DFT results

We ran HSE06 on Sr2FeCuO4 [Amm2] (1 + 1 superlattice) and found that its calculated bandgap is 0.0 eV.